DFT results

## Sn3GeSi6 (Cm), Bi substituting for Si (site 3 of 6), 1 in 18
HSE06 results
theoretical energy separation between the highest filled and lowest empty states: 0.000 eV
highest spin magnetic moment among all atomic sites: 0.081 μB

## rhombohedral AlIn8As9 (No. 160), large pair separation
PBEsol results
theoretical energy separation between the highest filled and lowest empty states: 0.000 eV

## monoclinic In4P2AsSb (No. 8), S(As) (site 2 of 2), 1 out of 4
HSE06 results
theoretical energy separation between the highest filled and lowest empty states: 0.000 eV

## InCrO2 (R-3m), Mg substituting for Cr, 1 in 7
HSE06 results
theoretical energy separation between the highest filled and lowest empty states: 0.000 eV
net spin magnetisation per cell: 17 μB
highest spin magnetic moment among all atomic sites: 2.872 μB

## orthorhombic CuSiO3 (copper(II) metasilicate) (No. 51)
HSE12s results
remark: not the ground state
theoretical energy separation between the highest filled and lowest empty states: 5.323 eV
highest spin magnetic moment among all atomic sites: 0.805 μB

## monoclinic ordered PbSe0.5Te0.5 (No. 10)
DD-r²SCANH results
theoretical energy separation between the highest filled and lowest empty states: 0.906 eV

## tetragonal ordered Ga0.25Al0.75N (No. 115), neutral V(Al) (site 2 of 2), 32 atoms per supercell
DD-PBE0 results
theoretical energy separation between the highest filled and lowest empty states: 1.954 eV
net spin magnetisation per cell: 1 μB
highest spin magnetic moment among all atomic sites: 0.391 μB

## HfTiNiSi2 (I-4m2)
vdW-DF2 results
theoretical energy separation between the highest filled and lowest empty states: 0.000 eV

## M-yttrium orthotantalate, Mo(Ta), dopant: Mo, 12.5%
HISS results
theoretical energy separation between the highest filled and lowest empty states: 3.221 eV
net spin magnetisation per cell: 1 μB
highest spin magnetic moment among all atomic sites: 0.566 μB

## monoclinic TiPt3SSe7 (No. 8), neutral V(Pt) (site 1 of 3), 24 atoms per supercell
LDA results
theoretical energy separation between the highest filled and lowest empty states: 0.000 eV

## CoTeS, Se substituting for S in a sheet, 1 in 12
HSE06 results
theoretical energy separation between the highest filled and lowest empty states: 0.000 eV

## monoclinic Sr2CaPbS4 (No. 10), neutral V(S) (next to 1 Ca, 2 Pb and 3 Sr), 32 atoms per supercell
LDA results
theoretical energy separation between the highest filled and lowest empty states: 1.069 eV

## orthorhombic In4NPAs2 (No. 25), Al(In) (next to 1 N), 1 out of 16
HSE06 results
theoretical energy separation between the highest filled and lowest empty states: 0.000 eV

## Pb4Sn2S3Se3 (P1), In substituting for Sn (next to 2 S and 4 Se), 1 in 4
HSE06 results
theoretical energy separation between the highest filled and lowest empty states: 0.000 eV

## rock-salt stannous selenide (No. 225), I(Se), 1 out of 16
revTPSS results
theoretical energy separation between the highest filled and lowest empty states: 0.000 eV

## WMoSSe3 (P-6m2), Bi substituting for Mo, 1 in 6
HSE06 results
theoretical energy separation between the highest filled and lowest empty states: 0.000 eV